Calculated properties

[SCAN] L12 Zr₃Al: local spin moment on Zr = 0.00 μB